At the DFT-PBEsol level, LiHfZr2 (Pmm2) (at 6 GPa) shows a density of states within about 0.2 eV of the Fermi level of 1.127 states/eV per atom and a mean Fermi velocity of 2.675 10⁵ m/s.
According to DFT-r2SCAN, orthorhombic Au2ClI (Amm2) has a density of states within about 0.2 eV of the Fermi level of 0.124 states/eV per atom.
At the DFT-PBEsol level, FeCoNi6 (P4/mmm) shows a density of states within about 0.2 eV of the Fermi level of 1.265 states/eV per atom, a spin polarisation near the Fermi level of -75.20 % and a largest spin moment on one atom of 2.795 μB.
At the DFT (LDA) level, hexagonal intermetallic La3Ag (P63/mmc) (pressurized to 3 GPa) shows a density of states within about 0.2 eV of the Fermi level of 1.215 states/eV per atom.
According to DFT-PBEsol, Ba2TiMnSb4 (I-4m2) (remark: doubtful) has a density of states within about 0.2 eV of the Fermi level of 0.522 states/eV per atom, a spin polarisation near the Fermi level of -77.93 % and a largest spin moment on one atom of 3.567 μB.
According to DFT-PBE, orthorhombic Mg3AsBi (Cmme) (pressurized to 2 GPa) has a density of states within about 0.2 eV of the Fermi level of 0.254 states/eV per atom.
At the DFT-PBEsol level, Fe3CoB4 (Imm2) shows a density of states within about 0.2 eV of the Fermi level of 0.622 states/eV per atom, a spin polarisation near the Fermi level of -52.54 % and a largest spin moment on one atom of 1.483 μB.
According to DFT-PBEsol, trigonal Ga3AlSb2As2 (P3m1) has a density of states within about 0.2 eV of the Fermi level of 0.032 states/eV per atom.